DFT results

At the HSE06 ΔSCF on r2SCAN geometries level, a N–Li defect pair (N_O–Liᵢ) in monoclinic HfO₂ (charge 0, on the O site with 4 Hf at 2.14 to 2.25 Å, atom: Hf with 6 O at 2.10 to 2.28 Å, 1 N at 2.14 Å and 1 Li at 2.40 Å, 2.1 Å from the defect) (remark: such values missed their lab check, which had only other elements; the frozen core may make Hf's shifts 10 to 20% too large) shows a ΔEB(Hf 4f) relative to the perfect crystal of -0.45 eV.
According to PBEsol ΔSCF on r2SCAN geometries, a B–B defect pair (B_N–B_N) in h-BN (at the measured lattice, charge 0, atom: B with 4 B at 1.53 to 1.75 Å, part of the defect) (remark: such values missed their lab check, which had only other elements) has a ΔEB(B 1s) relative to the perfect crystal of -2.92 eV.
At the RPBE//r2SCAN+rVV10 level, (010)-oriented α-phase MoO₃ (initially adsorbate-free) with 2 Cl substituted per O removed, at 3.1 O removed per nm² (lateral cell area of 1.29 nm²) (remark: a rebuilt layer, which a real surface needn't reach; the slab may be too thin) shows an E_vac(modified) − E_vac(unmodified), each relative to the potential deep in the slab of -0.67 eV.
At the transition-state theory on HSE06-D3(BJ)//r2SCAN+rVV10 level, the etch step *OH + *OH → *O + H2O(g) (H2O forming from OH and a neighbouring OH; once the site has reacted with 2 HBr) on wurtzite-phase ZnO (101̄0) surface without adsorbates (periodic slab with a lateral area of 1.34 nm²) (remark: not checked against measurements; the initial surface may have a lower form; the products lie above the transition state) shows a log10 rate constant for passage through the transition state (s⁻¹, T = 25 °C) of -20.4, a log10 rate constant for passage through the transition state (s⁻¹, T = 250 °C) of -5.8 and a log10 rate constant for passage through the transition state (s⁻¹, T = 600 °C) of 2.0.
According to ωB97M-V//ωB97X-D3(BJ), the gas-phase ligand exchange Co(tmeda)Cl2 + SiH2Cl2 → CoH(tmeda)Cl + SiHCl3 (tmeda: tetramethylethylenediamine) (remark: not checked against measurements) has a ΔH of reaction at 298 K of 86.0 kJ/mol, a Gibbs free energy of reaction at 100 °C and 1 bar of 83.4 kJ/mol, a Gibbs free energy of reaction at 200 °C and 1 bar of 82.2 kJ/mol, a Gibbs free energy of reaction at 300 °C and 1 bar of 80.8 kJ/mol and a Gibbs free energy of reaction at 400 °C and 1 bar of 79.3 kJ/mol.
According to r2SCAN on HSE06 geometries, Mo on Ti's site in rutile TiO2 in P42/mnm (charge +1, spin 1/2, about Cs symmetry, nucleus: O with 1 Mo at 1.79 Å and 2 Ti at 2.15 Å, 1.79 Å from the atom with the most spin) (remark: its structure isn't quite that of the measured centre; in a test radical the isotropic part was over 25% off the all-electron value) has an a_iso(¹⁷O) of 5.24 MHz and a uniaxial hyperfine constant b of the oxygen-17 nucleus (A∥ = a + 2b) of 2.09 MHz.
At the ωB97M-V/C-PCM//B3LYP-D4 level, the aqueous oxidation of the In-P bond of In(OH)2(H2O)-PH2 (a cluster model of InP) by Br2 (3 further explicit waters, etchant at 1 mol/L, an alternative to the lowest path found, multistep oxidation) (remark: this method missed its lab check; rough, as a constrained structure stands in for a saddle; the metal has fewer neighbors than in many solids, so may react far more easily than its film; the metal may hold too few waters; ωB97M-V's barriers on metals are below measured ones) shows a Gibbs free energy barrier at 25 °C (largest rise from the reactants or any preceding minimum) of 14.5 kJ/mol.
According to RPBE//rev-vdW-DF2, the reaction Ni(CH2CHCH2)(Cp)* → Ni(CH2CHCH2)* + (Cp)* on Si-terminated NiSi2(111) precovered with 2.6 N(CH3)2 per nm² (simulation cell of 1.15 nm² in the surface plane) (remark: the reactant is unbound in this method, so this means little) has an Ea from the adsorbed reactant of 0.51 eV.